Crystal & System & Functional & Remark & Result \\
\hline
two-atom system of uncharged K and Mn in free space & lowest state found, referenced to the free atoms & scalar-relativistic r2SCAN & not checked against measurements & interaction energy (1.8 Å apart) 3.836 eV; interaction energy (2 Å apart) 2.244 eV; interaction energy (2.2 Å apart) 1.333 eV; interaction energy (2.4 Å apart) 0.750 eV; interaction energy (2.6 Å apart) 0.378 eV; interaction energy (2.8 Å apart) 0.162 eV \\
two-atom system of uncharged C and As in free space & lowest state found, referenced to the free atoms & scalar-relativistic LDA & not checked against measurements & interaction energy (1.5 Å apart) -5.189 eV \\
two-atom system of uncharged Sb and Ir in free space & lowest state found, referenced to the free atoms & scalar-relativistic ωB97M-V & not checked against measurements; lacks spin-orbit coupling, which matters here & interaction energy (1.8 Å apart) 4.889 eV; interaction energy (2 Å apart) -0.610 eV; interaction energy (2.2 Å apart) -2.190 eV \\
two-atom system of uncharged P and Sr in free space & lowest state found, referenced to the free atoms & scalar-relativistic r2SCAN & not checked against measurements & interaction energy (0.5 Å apart) 1145.0 eV; interaction energy (0.6 Å apart) 645.6 eV; interaction energy (0.7 Å apart) 397.0 eV; interaction energy (0.8 Å apart) 261.7 eV; interaction energy (0.9 Å apart) 177.2 eV; interaction energy (1 Å apart) 119.2 eV \\